First-principles data

1. (101) face of alpha-cristobalite SiO$_2$ carrying 4.9 hydroxyls per square nanometre as single silanols, surface O atom (bonded to H and Si, and to Ga of the adsorbate; donating an H bond to O; 0.1 Å below the adsorbate-free surface's top heavy atom) beside the adsorbed product of the step O-GaEt2* → O-GaHEt* + CH2=CH2 (earlier: GaEt3 binds at O-H and loses Et as C2H6), surface coverage 0.61 nm⁻²: r²SCAN+rVV10 (remark: the product may have lower forms) O–H bond length 0.97 Å, O–Si bond length 1.67 Å, d(O–Ga_ads) 2.19 Å, H···O distance of the donated hydrogen bond 2.29 Å